compound & symmetry & case & method & remark & result \\
\hline
C & Fd-3m & Al on C's site & HSE06 hybrid DFT & not checked against measurements & photoluminescence linewidth at 300 K for recombination of a conduction-band electron with the defect in charge state 0 0.40 eV \\
gas-phase dissociative ionization e⁻ + Hdmpd → CH3CCHC(CH2)CH3 + CH3⁺ + 2 e⁻ & - & parent molecule: 2,4-dimethyl-1,3-pentadiene & PBE0-D3(BJ)//ωB97X-D3(BJ) & - & thermochemical threshold at 0 K 13.94 eV \\